Computed values

Formula & Symmetry & System & Method & Result \\
\hline
tetragonal tin monoxide & - & fluorine–nitrogen defect pair (F_O–N_O) & r²SCAN & lowest calculated energy vs. the NN pair (charge 0, separation 3.81 Å) 0.01 eV; lowest calculated energy vs. the NN pair (charge 0, separation 4.94 Å) 0.16 eV \\
Al3InSb4 (210) surface & P-43m, No. 215 & top layer Sb, then 2 Al, from the bulk band edges & HSE & electron affinity χ 3.40 eV \\
indium vanadate (110) surface & Cmcm, No. 63 & top layer half a layer of In, then O & r²SCAN & calculated electronic band gap of the surface 3.18 eV \\
ZrGeTe4 & Cmc21 & I on Te's site, site 4a at 0 0.22 0.42 & r2SCAN+rVV10 with HSE06 band edges & ε(+/0) − E_v 0.72 eV; donor ionization energy (+/0) 0.02 eV \\
In5Ti2 (110) surface & P4/mbm, No. 127 & top layer TiIn2, then 2 In & r²SCAN & change in distance of the outermost In atoms from the slab midplane on relaxation 0.21 Å; change in distance of the outermost Ti atoms from the slab midplane on relaxation -0.16 Å \\
MnSr2O4 (100) surface & I4/mmm, No. 139 & top layer MnSr2O4, then MnSr2O4 & r2SCAN+U & change in distance of the outermost Sr atoms from the slab midplane on relaxation -0.10 Å; change in distance of the outermost Mn atoms from the slab midplane on relaxation 0.14 Å \\
antiperovskite Mn3RhN & Pm-3m & neutral N vacancy, N-rich & r²SCAN & unrelaxed formation energy E_f 1.72 eV; net moment change 0.0 Bohr magnetons \\
HfxZr1−xS3 (x = 0.633) & P21/m, No. 11 & configurationally random alloy & r2SCAN+rVV10 & energy of mixing 0.1 meV atom⁻¹; solid-solution interaction parameter W 0.002 eV per shared site; density ρ 4.88 g/cc; excess volume over the linear Vegard interpolation between end members 0.1 % \\